Computed values

Compound & Space group & System & Theory & Remark & Result \\
\hline
Sn$_{3}$SiTe$_{8}$ & P$\bar{3}$m1 & - & PBE+D3(BJ) & - & density of states within about 0.4 eV of the Fermi level 0.538 states/eV per atom \\
Fe$_{4}$AsP & P4mm & biaxially strained by +2.4% in the (001) plane, cell otherwise fixed & revPBE & - & density of states within about 0.4 eV of the Fermi level 0.972 states/eV per atom; largest spin moment on one atom 2.243 μB \\
RuCo$_{3}$Si$_{8}$ & R$\bar{3}$m & (0001) biaxial strain, ε = +1.2% & PBEsol & - & density of states within about 0.4 eV of the Fermi level 0.380 states/eV per atom; energy relative to the unstrained cell 3.578 meV/atom; mean in-plane stress, positive in tension 3.461 GPa \\
Ni$_{5}$Ge$_{3}$ & C2/c & external pressure of 20 GPa & r2SCAN & - & density of states within about 0.4 eV of the Fermi level 0.461 states/eV per atom \\
Ni$_{4}$GeSi & Pmmn & uniaxial strain ∥ [010]: -0.8% & PBE & - & density of states within about 0.4 eV of the Fermi level 0.544 states/eV per atom; energy relative to the unstrained cell 0.571 meV/atom; uniaxial stress, positive in tension -2.142 GPa \\
Zr$_{6}$TiN$_{7}$ & R$\bar{3}$m & (0001) biaxial strain, ε = +1.5% & LDA & - & density of states within about 0.4 eV of the Fermi level 0.340 states/eV per atom; energy relative to the unstrained cell 7.177 meV/atom; mean in-plane stress, positive in tension 6.775 GPa \\
Sn$_{3}$Si$_{3}$C$_{4}$Ge$_{2}$ & P3m1 & [1$\bar{1}$00] axis strained by -4.5%, remaining dimensions unchanged & LDA & - & density of states within about 0.4 eV of the Fermi level 0.153 states/eV per atom \\
TiVO$_{4}$ & Pc & biaxially strained by +3% in the (010) plane, cell otherwise fixed & PBEsol & - & density of states within about 0.4 eV of the Fermi level 0.336 states/eV per atom; largest spin moment on one atom 0.962 μB; mean in-plane stress, positive in tension 11.69 GPa \\
MnFe$_{2}$Pd$_{2}$Ni$_{7}$ & Pmm2 & - & PBE & - & density of states within about 0.4 eV of the Fermi level 0.831 states/eV per atom; spin polarisation near the Fermi level -44.49 %; largest spin moment on one atom 3.491 μB \\
ZrTa$_{3}$C$_{4}$ & C2/m & - & r2SCAN & - & density of states within about 0.4 eV of the Fermi level 0.274 states/eV per atom \\
MoW2N3 & P-62c & - & PBEsol & doubtful: the cell's symmetry or starting geometry may have kept it from a lower structure & density of states within about 0.4 eV of the Fermi level 0.540 states/eV per atom \\
Cr$_{3}$SiO$_{8}$ & Pmmm & uniaxial strain ∥ [001]: +0.8% & PBEsol & - & density of states within about 0.4 eV of the Fermi level 0.329 states/eV per atom; spin polarisation near the Fermi level 98.16 %; largest spin moment on one atom 2.110 μB \\
δ-molybdenum mononitride & P6$_{3}$mc & uniaxial strain ∥ [0001]: +1.5% & LDA & - & density of states within about 0.4 eV of the Fermi level 0.427 states/eV per atom \\
Fe$_{2}$Ga & Cmmm & external pressure of 12 GPa & MS2 & - & density of states within about 0.4 eV of the Fermi level 0.547 states/eV per atom; largest spin moment on one atom 2.063 μB \\
Ta$_{2}$Si$_{2}$CGe$_{3}$ & Cmm2 & external pressure of 4 GPa & LDA & - & density of states within about 0.4 eV of the Fermi level 0.406 states/eV per atom \\
Ag$_{2}$CuSn$_{3}$ & P6$_{3}$/mmc & - & PBEsol & - & density of states within about 0.4 eV of the Fermi level 0.335 states/eV per atom \\
RuCo$_{11}$ & Pmm2 & (001) biaxial strain, ε = -2% & r2SCAN & - & density of states within about 0.4 eV of the Fermi level 0.864 states/eV per atom; spin polarisation near the Fermi level -59.39 %; largest spin moment on one atom 1.944 μB \\
Mn5CdSe & P4/mmm & -1.6% biaxial strain in the (001) plane & PBEsol & - & density of states within about 0.4 eV of the Fermi level 0.812 states/eV per atom; largest spin moment on one atom 3.102 μB; energy relative to the unstrained cell 4.471 meV/atom; mean in-plane stress, positive in tension -3.042 GPa \\
CdO (cadmium monoxide) & P4/nmm & - & LDA+U & doubtful & density of states within about 0.4 eV of the Fermi level 0.134 states/eV per atom \\
V$_{2}$NbMoO$_{8}$ & Pm & - & PBEsol & - & density of states within about 0.4 eV of the Fermi level 0.528 states/eV per atom; spin polarisation near the Fermi level 45.28 %; largest spin moment on one atom 1.187 μB \\
Ru$_{2}$Si & Pnma & biaxially strained by +2% in the (100) plane, cell otherwise fixed & r2SCAN & - & density of states within about 0.4 eV of the Fermi level 0.783 states/eV per atom; energy relative to the unstrained cell 20.98 meV/atom; mean in-plane stress, positive in tension 12.17 GPa \\
LuBa$_{2}$Cu$_{3}$O$_{6}$ & P4/mmm & uniaxial strain ∥ [001]: +1.6% & r2SCAN & doubtful & density of states within about 0.4 eV of the Fermi level 0.224 states/eV per atom \\
Ti$_{4}$RhAl$_{7}$ & Pmmm & - & r2SCAN & - & density of states within about 0.4 eV of the Fermi level 0.594 states/eV per atom \\
Pb$_{6}$C$_{5}$Ge & R3 & - & LDA & - & density of states within about 0.4 eV of the Fermi level 0.079 states/eV per atom \\